compound; symmetry; case; method; ionization potential [eV]
(0 0 1)-oriented diamond-cubic Ge surface; -; H-passivated thin film, t = 5.7 Å; optB88-vdW; 5.3
(11-20)-oriented ordered Cd₀.₅Zn₀.₅Se surface; R3m; t_film = 8.4 Å; DFT-PBE; 5.7
SnGeSe4; C2/m; sheet, 2 layers; PBEsol+D3(BJ); 5.6
ordered SnS₁.₅Se₀.₅; -; neutral missing Se atom in a sheet, 36-site supercell; HSE03; 6.2
chalcopyrite CuAlS2; I-42d; (110) surface, 3.8 Å film; DFT-PBE; 5.9
Pb3S2Se; I4/mmm; (110) surface, 11.9 Å film; PBE0@PBE; 5.0
NaLiSiH6; F-43m; (110) surface, 10.0 Å film; DFT-PBE; 4.8
(0 0 1)-oriented pseudobrookite-type MgTi₂O₅ surface; -; t_film = 10.1 Å; DFT-PBE; 6.1